Simulation summary

formula & case & theory & remark & Zr 3d5/2 binding energy (referenced to the vacuum level of the adsorbate-free surface, calibrated to one measured line) [eV] \\
\hline
monoclinic ZrO2(-111) hydroxylated to 4.5 bridged OH groups/nm² & surface Zr atom (bonded to 6 O, and to I of the adsorbate; 1.6 Å below the adsorbate-free surface's top heavy atom) beside intact adsorbed EtI, surface coverage 0.75 nm⁻² & PBEsol ΔSCF on r2SCAN+rVV10 geometries & its lab check passed, but had no case like this; its calibration, in a metal, may not carry over; less sure for a transition metal in a compound & 185.55 \\
monoclinic HfO2(001) hydroxylated to 7.6 bridged OH groups/nm² & Zr atom (in C8H26N4Zr; bonded to 4 N, and to 2 O of the surface) of reacted Zr(NMe2)4 (turned into C8H26N4Zr (with H2 from the slab, on O)), surface coverage 0.95 nm⁻² & r2SCAN ΔSCF on r2SCAN+rVV10 geometries & its lab check passed, but had no case like this; its calibration, in a metal, may not carry over; other products may be lower; less sure for a transition metal in a compound & 186.44 \\